First-principles data

B at a subsurface interstitial site of Al-terminated NiAl(100), areal boron concentration 1.5 nm⁻², lowest-energy configuration with the atom in the first 2.15 Å below the surface; RPBE on rescaled rev-vdW-DF2 geometries (remark: the same calculation in rev-vdW-DF2 missed its lab check on pure metals; a host atom moved far off its site; metastable, as a structure with a displaced host atom lies lower); energy relative to adsorbed B 1.83 eV